First-principles data

- Cs$_2$LuTa$_2$O$_8$ [P4/mmm, tetragonal]: r2SCAN calculated band gap E$_g$ 0.00 eV
- PbReS$_2$Se$_2$ [P3m1, trigonal]: rev-vdW-DF2 ΔH$_f$ 0.00 eV atom⁻¹
- LaLuB6C6 [R3m]: rev-vdW-DF2 near-Fermi-level density of states (DOS, window half-width ≈ 0.4 eV) 0.209 states/eV per atom
- ordered Sn$_{0.5}$Ge$_{0.5}$ [I$\bar{4}$m2, tetragonal]: PET-OMat-S (machine-learned potential) atomic volume 23.8 Å^3/atom
- Pb2InPO6 [P4/mmm]: LDA (remark: doubtful) hole effective mass (harmonic mean over directions) 0.589 m0
- HfZr$_3$Ti$_2$N$_6$ [Cm, monoclinic], -0.5% biaxial strain in the (001) plane: PBEsol cell length a 10.34 Å, lattice constant b 3.128 Å, c 8.895 Å, density ρ 8.039 g cm⁻³, mean nearest-neighbor separation 2.177 Å, minimum first-shell coordination distance d$_{min}$ of Ti 2.118 Å
- ordered ZrSn$_{0.5}$Si$_{0.5}$O$_4$ [I$\bar{4}$m2, tetragonal], +1% biaxial strain in the (001) plane: PBE out-of-plane strain ε$_⊥$ for the (001) orientation -0.650 %
- corundum-type In2O3 [R-3c]: PBE0@PBE calculated band gap E$_g$ 3.41 eV; vs lab value: optical gap 3.7 eV (corundum (α))
- WReS$_4$ [P$\bar{6}$m2, hexagonal]: MACE-MPA-0 (machine-learned potential) (remark: doubtful: it includes the strain energy of another functional's geometry) ΔH$_f$ -0.57 eV atom⁻¹
- wurtzite AlP [P63mc]: PBEsol (remark: without LO-TO splitting) highest optical phonon frequency at Γ 433 cm-1
- Ni$_3$Pd [Pmm2, orthorhombic]: LDA density ρ 10.41 g cm⁻³, mean nearest-neighbor separation 2.463 Å, cell length a 2.549 Å, lattice constant b 4.084 Å, c 4.330 Å, ⟨d$_{NN}$⟩ (Ni site, 12-fold coordination) 2.514 Å
- LiAsO$_2$ [R$\bar{3}$m, rhombohedral], on the lattice of LiSbO2: HSE06@PBE calculated E$_g$^dir 2.604 eV
- OsS$_2$ [Pa$\bar{3}$, cubic], on the lattice of OsSe2: PBEsol mean nearest-neighbor separation 2.471 Å, ⟨d$_{NN}$⟩ (S site, 4-fold coordination) 2.473 Å
- CuF$_2$ [Pbca, orthorhombic]: HSEsol (remark: not the ground state) calculated band gap E$_g$ 4.08 eV
- fluorite CaF$_2$: PBE+D3(BJ) lowest zone-centre optic mode frequency (negative when imaginary) 246.4 cm-1
- Ba$_2$HgFeS$_4$ [P4/mmm, tetragonal], +1% biaxial strain in the (110) plane, other dimensions held: PBEsol calculated band gap E$_g$ 0.00 eV